Ge2La2Pt (#12) by r2SCAN meta-GGA → single-crystal elastic constant C44 47.8 GPa, single-crystal elastic constant C55 40.8 GPa, single-crystal elastic constant C66 33.3 GPa, single-crystal elastic constant C15 -8.3 GPa, single-crystal elastic constant C25 -10.4 GPa, single-crystal elastic constant C35 -21.2 GPa
HfNPZn (#166) by r2SCAN meta-GGA → single-crystal elastic constant C11 237 GPa, single-crystal elastic constant C12 111 GPa, single-crystal elastic constant C13 69.2 GPa, single-crystal elastic constant C33 231 GPa, single-crystal elastic constant C44 58.6 GPa, single-crystal elastic constant C14 -20.7 GPa
Pd2SnBi (Pmmn) by r2SCAN meta-GGA → single-crystal elastic constant C44 46.5 GPa, single-crystal elastic constant C55 14.8 GPa, single-crystal elastic constant C66 51.2 GPa
Co2FeSi (#123) by r2SCAN meta-GGA → single-crystal elastic constant C11 276 GPa, single-crystal elastic constant C12 166 GPa, single-crystal elastic constant C13 166 GPa, single-crystal elastic constant C33 338 GPa, single-crystal elastic constant C44 139 GPa, single-crystal elastic constant C66 139 GPa
Ga9ScZr2 (#123) by r2SCAN meta-GGA → single-crystal elastic constant C11 151 GPa, single-crystal elastic constant C12 70.3 GPa, single-crystal elastic constant C13 71.9 GPa, single-crystal elastic constant C33 146 GPa, single-crystal elastic constant C44 33.5 GPa, single-crystal elastic constant C66 38.0 GPa
strontium yttrium oxide (#227) by r2SCAN meta-GGA → single-crystal elastic constant C11 150 GPa, single-crystal elastic constant C12 99.6 GPa, single-crystal elastic constant C44 57.3 GPa
BaF2FeO4P (#14) by r2SCAN+U → single-crystal elastic constant C11 186 GPa, single-crystal elastic constant C12 61.5 GPa, single-crystal elastic constant C13 59.2 GPa, single-crystal elastic constant C22 114 GPa, single-crystal elastic constant C23 50.5 GPa, single-crystal elastic constant C33 164 GPa
MgTaZn2 (#123) by r2SCAN meta-GGA → single-crystal elastic constant C11 208 GPa, single-crystal elastic constant C12 47.9 GPa, single-crystal elastic constant C13 78.6 GPa, single-crystal elastic constant C33 119 GPa, single-crystal elastic constant C44 106 GPa, single-crystal elastic constant C66 35.6 GPa
Al4Mg2O18Si5 (#66) by r2SCAN meta-GGA → single-crystal elastic constant C44 46.6 GPa, single-crystal elastic constant C55 52.2 GPa, single-crystal elastic constant C66 64.9 GPa
CaHfPt (#129) by r2SCAN meta-GGA → single-crystal elastic constant C11 132 GPa, single-crystal elastic constant C12 49.6 GPa, single-crystal elastic constant C13 52.2 GPa, single-crystal elastic constant C33 98.7 GPa, single-crystal elastic constant C44 22.3 GPa, single-crystal elastic constant C66 30.0 GPa
CoPtRuTa (#47) by r2SCAN meta-GGA → single-crystal elastic constant C44 175 GPa, single-crystal elastic constant C55 197 GPa, single-crystal elastic constant C66 168 GPa
Rh3ScSi2 (#74) by r2SCAN meta-GGA → single-crystal elastic constant C44 98.7 GPa, single-crystal elastic constant C55 83.0 GPa, single-crystal elastic constant C66 86.5 GPa
C30H30Dy2N2O16 (#2) by r2SCAN+rVV10 → single-crystal elastic constant C44 10.9 GPa, single-crystal elastic constant C55 17.1 GPa, single-crystal elastic constant C66 22.0 GPa, single-crystal elastic constant C14 -1.3 GPa, single-crystal elastic constant C15 -1.9 GPa, single-crystal elastic constant C16 -12.3 GPa
MgZr2Mo (P4/mmm) by r2SCAN meta-GGA → single-crystal elastic constant C11 182 GPa, single-crystal elastic constant C12 77.0 GPa, single-crystal elastic constant C13 63.8 GPa, single-crystal elastic constant C33 81.3 GPa, single-crystal elastic constant C44 16.4 GPa, single-crystal elastic constant C66 42.6 GPa
Ca3Ga4O9 (Cmm2) by r2SCAN meta-GGA → single-crystal elastic constant C11 191 GPa, single-crystal elastic constant C12 77.1 GPa, single-crystal elastic constant C13 61.5 GPa, single-crystal elastic constant C22 163 GPa, single-crystal elastic constant C23 60.0 GPa, single-crystal elastic constant C33 184 GPa
AlCrO6W (#163) by r2SCAN+U → single-crystal elastic constant C11 423 GPa, single-crystal elastic constant C12 156 GPa, single-crystal elastic constant C13 127 GPa, single-crystal elastic constant C33 284 GPa, single-crystal elastic constant C44 133 GPa, single-crystal elastic constant C15 9.6 GPa